Simulation summary

formula  space group  system  theory  work function Φ [eV]
La4C2Br5  Immm  (013) surface, ending in Br (out of LaBr2) over La (out of La2Br), LaBr (out of LaBr2) and C  r²SCAN+rVV10  2.39
CuAuSn (101) surface  No. 139  Sn-terminated, with Au beneath  r²SCAN  4.38